Simulation summary

compound & symmetry & case & theory & result \\
\hline
hafnium tantalum silicide Hf$_{2}$TaSi$_{2}$ & P4/mbm & - & r2SCAN meta-GGA & intrinsic (phonon-limited) resistivity along the easy transport direction at 300 K 14.81 μΩ cm \\
Cr$_{2}$AlC MAX phase(10$\bar{1}$2) surface & P6$_{3}$/mmc & spin-unpolarized & GGA-PBEsol & surface energy γ 2.6 J/m^2 \\
ordered Mg$_{0.2}$Zn$_{0.8}$Te & I$\bar{4}$ & temperature: 300 & Boltzmann equation in the hybrid HSE06 & average lattice thermal conductivity at 300 K (HSE06) 14.09 W/m-K; lattice contribution to the thermal conductivity at 300 K, minimized over direction (Boltzmann equation, HSE06 hybrid functional) 14.04 W/m-K; lattice thermal conductivity anisotropy ratio κ$_{max}$/κ$_{min}$ at 300 K (BTE, HSE06) 1.00; HSE06-BTE average phonon linewidth normalized by frequency at 300 K 1.01 %; coherence fraction κ$_{C}$/κ$_{L}$ at 300 K (HSE06, BTE) 0.85 % \\
yttrium osmium boride Y$_{2}$Os$_{3}$B$_{5}$ & C2 & - & r2SCAN, with independent particles & imaginary refractive index k of the film at 365 nm 2.10; film n at 365 nm 3.16 \\